DFT results

Within r²SCAN, Hf3O3N2 [Cmc21] is found to have a calculated VBM–CBM gap of 3.72 eV.

Interstitial H in VBe2C2 [P-3m1] was studied in r²SCAN, where its binding energy of an extra hydrogen atom to the host lattice equals -1.37 eV, its ΔV_rel(H_i) equals 4.4 Å^3 and its change in total magnetization of the cell upon insertion of one H atom equals 0.05 μB.